DFT results

GaP (F-43m), with the lattice vectors of InP
functional: HSE06
calculated band gap Eg: 0.5 eV
measured: unstrained GaP (zinc blende, F-43m): band gap = 2.26 eV (indirect)

Cr3TlTe3 (P63/m)
functional: LDA
volume: 22 Å3/atom

Ga4SeS3 (P3m1)
functional: revPBE+D3(BJ)
harmonic average of the effective mass of holes over crystal directions: 0.332 m_e

Zn5Se2Te3 (C2/m)
functional: PET-OMAD-S (machine-learned potential)
lowest Γ-point phonon frequency excluding acoustic modes (imaginary reported as negative): -57.87 cm⁻¹

Sn11Si (Cm)
functional: PBE
heat of formation: 0.0 eV per atom

In2AlPSb2 (Cm)
functional: PBE
volume: 30 Å3/atom

spinel ZnIn2O4
functional: HSE06@PBE
calculated band gap Eg: 2.6 eV

Hg3S2Te (C2), P1 order with 13% unlike pairs
functional: PBEsol+D3(BJ)
calculated band gap Eg: 0.4 eV